[r2SCAN+rVV10] amorphous HfO2 with 6.7 OH per nm², reaction O-[C3H9Si]* + InCp → O-In* + [C3H9Si]C5H5 (InCp = (cyclopentadienyl)indium) at a full inhibitor layer of (dimethylamino)trimethylsilane (bound by SiMe3(NMe2) + H* → SiC3H9* + C2H7N; 2.5 per nm²), less one molecule per cell,, 1.19 nm² cell (remark: one patch of a glass that a learned potential made): reacting Si-C distance at the transition state = 2.07 angstrom, reacting In-O distance at the transition state = 2.35 angstrom, reacting Si-O distance at the transition state = 1.99 angstrom, r_TS(In–C), shortest of 5 reacting contacts = 3.05 angstrom, reacting In-C distance at the transition state, longest of 5 = 3.77 angstrom